Q: What does DFT (PBE) give for a (110)-cut slab of CsI (slab thickness of about 11 Å)?
A: The conduction band minimum below the vacuum level is 1.68 eV.

Q: What does r2SCAN meta-GGA give for a Zn_{Au} center in A15 AuTi3 (substituted fraction x = 1/8)?
A: The unit-cell parameter a is 5.082 angstrom, the avg. dopant–NN distance (12 neighbors) is 2.841 angstrom and the relative variation of the volume per atom is -0.282 %.

Task: estimate the PET-OMat-S (machine-learned potential) result for Zn2MgCdSe4 (space group P-42m, no. 111).
Answer: volume per atom 25.9 Å3/atom

Q: What does PBE+D3(BJ) give for a sheet of Ta2Se5 (space group Pmmn) (1 layer)?
A: The VBM depth below vacuum is 6.09 eV.